Task: estimate the r²SCAN result for a neutral P monovacancy (V_P) (site 2 of 3) in GaAl₅P₃As₃ (space group Pm, No. 6) (24-site supercell).
Answer: mean outward shift of the defect site's first shell of neighbours -0.094 Å and largest shift of a host atom 0.333 Å

Q: What does HISS+SOC give for the (010) surface of PBr₅ (phosphorus pentabromide) (space group Pbcm, No. 57) (8.8 Å thick)?
A: The ionization energy is 6.91 eV.

Q: What does PET-MAD-S 1.6 (machine-learned potential) give for SrHN (space group Pnma)?
A: The formation energy is -0.82 eV/atom.

Task: estimate the HLE17 result for Cu2ZnBr4 (space group P-42m).
Answer: hole mass (harmonic mean over directions) 1.496 m_e

Task: estimate the HSE06 result for the (110) surface of Co₂Ni₂GeSi₃ (space group Fmm2, No. 42) (8.8 Å thick).
Answer: net magnetic moment 0.26 μB/atom

Task: estimate the r²SCAN result for the (010) surface of Sc5GeS5 (space group C2/m) (7.8 Å film).
Answer: work function 3.65 eV

Q: What does PBEsol0 give for a neutral Se monovacancy (V_Se) (next to 4 Cd) in Cd₄HgS₂Se₃ (space group Cm, No. 8) (30-site supercell)?
A: The calculated widest gap near the Fermi level is 1.754 eV and the calculated gap between filled and empty levels is 1.754 eV.

Task: estimate the PBEsol result for the (110) surface of Nb₃Au₂ (space group I4/mmm, No. 139) (7.2 Å thick).
Answer: surface energy 1.96 J/m2

Q: What does r²SCAN give for the (11-20) surface of SrMgAuAg (space group R3m) (11.7 Å film)?
A: The calculated band gap is 0.00 eV.

Q: What does r²SCAN give for the (110) surface of Y₃Ru₂Zn (space group P4/mmm, No. 123) (4.8 Å thick)?
A: The calculated band gap is 0.00 eV.

Q: What does HSE06 give for the (100) surface of Co₂Pt (space group C2/m, No. 12) (7.7 Å thick)?
A: The density of states within about 0.2 eV of the Fermi level is 0.295 states/eV per atom, the spin polarisation near the Fermi level is -13.40 % and the largest spin moment on one atom is 2.365 μB.

Task: estimate the r²SCAN result for a substitutional Fe impurity at the Ca site (Fe_Ca) in CaNbO₃ (space group R3c, No. 161) (1/6 substitution) (remark: doubtful: the run may have ended in a false, metastable or unconverged electronic or spin state).
Answer: mean distance from the doped site to its 6 nearest neighbours 2.289 Å

Task: estimate the r²SCAN result for a neutral Ti monovacancy (V_Ti) (site 1 of 3) in ZrTi₃Pt₄Si₄ (space group Pm, No. 6) (24-site supercell).
Answer: density of states within about 0.4 eV of the Fermi level 0.489 states/eV per atom

Q: What does DD-RSH-CAM give for SnPtS4 (space group P2/m)?
A: The calculated band gap is 1.75 eV.

Q: What does LDA give for a (101̄0) surface slab of Be₂Re (approximately 11 Å thick, with Hf on the outermost Be sites)?
A: The density of states within about 0.2 eV of the Fermi level is 0.498 states/eV per atom.

Q: What does r²SCAN give for a substitutional Ba impurity at the La site (Ba_La) in RbK₂LaBr₆ (space group R3, No. 146) (1/4 substitution)?
A: The net spin moment of the cell is 1 μB and the largest spin moment on one atom is 0.214 μB.

Q: What does PBEsol give for HfZr4C5 (space group C2/m)?
A: The density of states within about 0.4 eV of the Fermi level is 0.160 states/eV per atom.

Task: estimate the HSE06 result for Bi substituting for Si (site 2 of 3) in VSiC2 (space group P3m1) (1 in 12).
Answer: density of states within about 0.4 eV of the Fermi level 0.227 states/eV per atom

Task: estimate the PBEsol result for Cd substituting for In in NaAg2InCl6 (space group R3) (14.3% Cd).
Answer: net spin moment of the cell 0.997 μB and largest spin moment on one atom 0.091 μB

Q: What does LDA give for Ti₂ZnN (space group P6₃/mmc, No. 194)?
A: The density of states within about 0.4 eV of the Fermi level is 0.565 states/eV per atom.

Task: estimate the HISS result for the (010) surface of La₂CuSi₂ (space group C2/m, No. 12) (8.4 Å thick).
Answer: calculated band gap 0.00 eV

Task: estimate the WC result for a substitutional Sb impurity at the Ge site (Sb_Ge) in Zr₂TiGeO₈ (space group P2, No. 3) (1/4 substitution) (remark: doubtful: it includes the strain energy of another functional's geometry).
Answer: substitution energy 1.84 eV

Task: estimate the MACE-MPA-0 (machine-learned potential) result for Sn₃PtTe₈ (space group P3̄m1, No. 164).
Answer: bulk modulus 41 GPa

Task: estimate the HSE06 result for a two-dimensional structure of ordered ZrSe₁.₅Te₀.₅.
Answer: ionization energy 5.53 eV